Calculated properties

InKCl4 in I4_1/a
functional: DFT-r2SCAN
mean atomic volume: 30 A^3/atom